In experiments on ZnTe (F-43m), the longitudinal speed of sound is 3.8 km/s (298 K) and the Debye temperature is 220 K. With CHGNet 0.3.0 (machine-learned potential), we obtain for ZnTe (zinc telluride) an isotropic aggregate V_P of 3.604 km s⁻¹, a speed of sound (shear waves, polycrystal) of 1.090 km s⁻¹ and a Debye temperature from elastic constants of 119.4 K.